First-principles data

Calculations on Al₃NiPtPdZr₃ [P-6] with MS0 (remark: doubtful: the cell and its end members may not have kept one structure) yield a mixing energy relative to Zr₃Pt₂NiAl₃ and Zr₃Pd₂NiAl₃ in the P-62m structure of -1.450 meV per atom.